Simulation summary

Calculations on Hf₀.₅Zr₀.₅O₂:K (6.25 cat%) in the monoclinic P21/c phase with compensating V_O on 4.69% of sites (stress-free, one quasi-random Hf15Zr15K2O61 cell) with r2SCAN+rVV10 yield a Z*(K), mean of 1.26 e, a Z*(Hf), mean of 5.09 e, a Z*(Zr), mean of 5.16 e and a Z*(O), mean of -2.56 e.